| Compound | Space group | Case | Method | Remark | Result |
|---|---|---|---|---|---|
| In2Ga3AlP6 | Pmm2 | - | r2SCAN | - | ΔHf -0.5 eV atom⁻¹ |
| tetragonal AgHg2AlS4 | I-42m | - | HSE06 | - | calculated minimum vertical band gap 1.576 eV |
| tetragonal Sc2PdAu | P4/mmm | - | r2SCAN | - | mass density 8.761 g/cm^3; average distance from each atom to its closest neighbor 2.880 Å; a-axis lattice constant 3.364 Å; lattice parameter c 6.588 Å; average distance from the Au site to its 8 nearest neighbors 2.920 Å |
| cubic TiIrZn2 | F-43m | - | LAK | - | ΔHf -0.5 eV atom⁻¹ |
| monoclinic ZrHf2S2Se4 | C2 | - | r²SCAN+rVV10 | doubtful | effective mass of electrons 0.56 mₑ |
| tetragonal MgIn2SnN4 | I-42m | - | r2SCAN | - | calculated bandgap energy 0.7 eV |
| cubic spinel ZnGa2O4 | - | -1.5% strain applied along the [110] axis | PBEsol | - | wavenumber of the lowest-lying optical phonon at the Brillouin zone centre (negative if imaginary) 123.2 cm^-1 |
| tetragonal InAl2P3 | I-4m2 | +1% strain applied along the [001] axis | LDA | - | strain energy per atom 0.507 meV per atom; stress along the uniaxial loading direction (positive for tension) 0.752 GPa |
| triclinic Li2MgSiSe3S | P1 | in the unit cell of Li2MgGeSe3S | B3LYP | - | calculated minimum vertical band gap 4.244 eV |
| 1T-PtS2 | - | ε_biax = -3% in the (10-10) plane | HISS | - | calculated minimum vertical band gap 2.043 eV |
| monoclinic NaY2AgSe4 | P2/m | -1% strain applied along the [010] axis | r2SCAN | without LO-TO splitting | highest optical phonon frequency at Γ 221 cm^-1 |
| tetragonal SrIn2Se4 | I422 | - | optB88-vdW | - | wavenumber of the lowest-lying optical phonon at the Brillouin zone centre (negative if imaginary) 41.86 cm^-1 |